Simulation summary

RPBE ΔSCF on r2SCAN+rVV10 geometries predicts that a W atom (in Cl3W; bonded to 3 Cl, and to 4 W of the surface) of the adsorbed product of the step WCl4* → WCl3* + Cl* (earlier: WCl5 dissociates at its bond to Cl) on bare W(110) (coverage 0.88 per nm²) (remark: its lab check passed, but had no case like this; the product may have lower forms; less sure for a transition metal in a compound) has a W 4f7/2 BE (vs. EF, one-point calibration to experiment) of 31.32 eV and a W 4f7/2 core-level shift with respect to the substrate line of -0.07 eV. PBEsol on rescaled r2SCAN geometries predicts that one C atom captured by the Ni monovacancy in NiSi (Pnma, #62) (remark: not checked against measurements) has a base-10 logarithm of the number of vacancies per host atom needed to bind half of the carbon atoms at 100 °C of -23.1, a base-10 logarithm of the number of vacancies per host atom needed to bind half of the carbon atoms at 400 °C of -12.8 and a base-10 logarithm of the number of vacancies per host atom needed to bind half of the carbon atoms at 800 °C of -8.0.